First-principles data

| compound | space group | case | method | remark | result |
|---|---|---|---|---|---|
| vanadium iron germanide (V$_4$FeGe$_3$) | #140 | (100) facet, 9.4 Å film | DFT-r2SCAN | doubtful | density of states within about 0.2 eV of the Fermi energy 0.692 states/eV per atom; spin polarization near the Fermi level 9.92 %; largest atomic spin magnetic moment 2.749 Bohr magnetons |
| yttrium scandium nitride (YScN$_2$) | #141 | (001) facet, 13.9 Å film | DFT-HSE06 | - | IP 3.72 eV |